- CdZn3S4 (P3m1, No. 156): Stillinger-Weber (force field) (remark: without LO-TO splitting) maximum zone-center phonon frequency (no LO-TO splitting) 460 cm-1
- K3W4N12 (Im-3m, No. 229), external pressure of 8 GPa: r2SCAN mean atomic volume 12.9 Å³ per atom
- Cu2HgTiTe4 (I-42m, No. 121): PET-MAD-S 1.6 (machine-learned potential) (remark: without LO-TO splitting) maximum zone-center phonon frequency (no LO-TO splitting) 279 cm-1
- W2Mo2S5Se3 (Cm, No. 8), strained +2.25% in shear between [001] and [010]: PBE+D3(BJ) hole effective mass (harmonic mean over directions) 0.767 m₀, E_strain 2.503 meV/atom, shear stress 1.947 GPa
- As4Se3S3, ultrathin sheet: PBE (remark: doubtful) valence band maximum below the vacuum level 5.62 eV
- In5PAs4 (R3m, No. 160): PBE+D4 formation energy from the elements -0.18 eV/atom
- NbReSi4 (C2/m, No. 12): r2SCAN density of states N(E) averaged over approximately EF ± 0.2 eV 0.161 states/eV per atom
- VNbC2 (Fd-3m, No. 227): PET-OMat-S (machine-learned potential) transverse wave speed cT in a polycrystalline solid 5.025 km s⁻¹, ΘD (elastic) 764.0 K
- ThCu2Sn2 (P4/nmm, No. 129), -2% isotropic strain within the (001) plane: PET-OMat-S (machine-learned potential) mean atomic volume 20.7 Å³ per atom
- L10 FePd, external pressure of 5 GPa: PBEsol (remark: without LO-TO splitting) maximum zone-center phonon frequency (no LO-TO splitting) 264 cm-1
- Hf2GeSn (R3m, No. 160): PBEsol density of states N(E) averaged over approximately EF ± 0.2 eV 0.500 states/eV per atom, avg. Fermi velocity vF 4.346 10⁵ m/s, Hill-averaged shear modulus GH 39.98 GPa, Young's modulus E in the Hill approximation 105.5 GPa, single-crystal elastic constant C11 120.0 GPa, single-crystal elastic constant C12 66.29 GPa
- Cs2RbI3 (I4/mmm, No. 139): PBE formation energy from the elements -1.65 eV/atom
- Ag5As (R32, No. 155): SevenNet-l3i5 (machine-learned potential) Hill-averaged shear modulus GH 13.09 GPa, Young's modulus E in the Hill approximation 37.45 GPa, single-crystal elastic constant C11 109.8 GPa, single-crystal elastic constant C12 87.43 GPa, single-crystal elastic constant C13 73.68 GPa, single-crystal elastic constant C33 121.7 GPa
- Mg3HgO4 (P2/m, No. 10): PBE B0 135 GPa
- TiSiO4 (F-43m): AM05 calculated band gap 4.10 eV
- Ta2VC3 (P-3m1): PBE calculated band gap 0.00 eV